* single N atom adsorbed on a suspended 2H-MoTe2 monolayer: hybrid DFT (HSE06) (remark: the same atoms are lower as another defect; such sites, shapes and spins missed their lab check) M_tot (spin only, q = +2) 1 μ_B, separation between the N atom and its closest neighbour, Mo, for q = +2 2.05 angstrom, perpendicular height of the N atom above the sheet's outermost atomic plane for q = +2 0.09 angstrom, net atomic charge of N from Bader analysis, charge state +2 -1.35 e, M_tot (spin only, q = +1) 2 μ_B, separation between the N atom and its closest neighbour, Mo, for q = +1 2.08 angstrom
* diamond cubic elemental silicon, substitutional In atom next to a substitutional In atom (In_Si–In_Si), charge -1, spin 1/2, about D3d symmetry, nucleus: Si with 4 Si at 2.33 to 2.36 Å, 3.92 Å from the atom with the most spin, mean of 12 alike: hybrid DFT (HSE06) (remark: the isotropic part lacks core polarization) isotropic HFCC of ²⁹Si 0.54 MHz, anisotropic part b of the silicon-29 hyperfine interaction (where A∥ = a + 2b) 0.13 MHz